the dissociation of adsorbed SiBr₂I₂ into adsorbed SiBr₂I and adsorbed I on the Si-terminated (021) surface of ZrSi₂ (c < a < b setting) was studied in rev-vdW-DF2, where its transition-state Si–I bond length for the bond being broken equals 2.82 Å, its abs(ν_imag) at the TS, rigid slab equals 14 cm^-1, its net Bader charge of the adsorbate at the transition state equals -0.39 e and its zero-point energy contribution to the forward activation barrier equals -0.01 eV.